First-principles data

r2SCAN on HSE06 geometries run on 4H-SiC (#186), complex of a substitutional Mg impurity at the Si site and a substitutional B impurity at the Si site, 4H polytype, charge +1, spin 1, on the quasi-cubic site of Si and the quasi-cubic site of Si, about C1 symmetry, nucleus: Si with 4 C at 1.87 to 1.90 Å, 1.87 Å from the atom with the most spin (remark: the isotropic part lacks core polarization) finished: isotropic HFCC of ²⁹Si = 10.7 MHz, ²⁹Si anisotropic hyperfine parameter b (with A∥ = a + 2b) = -0.63 MHz
r2SCAN on HSE06 geometries run on diamond cubic Si, complex of an interstitial N atom and a substitutional S atom, charge 0, spin 1/2, about Cs symmetry, nucleus: Si with 1 N at 1.77 Å and 3 Si at 2.24 to 2.34 Å, 4.38 Å from the atom with the most spin (remark: the cell is far too small for this state; the isotropic part lacks core polarization) finished: isotropic HFCC of ²⁹Si = -47.1 MHz, ²⁹Si anisotropic hyperfine parameter b (with A∥ = a + 2b) = -1.18 MHz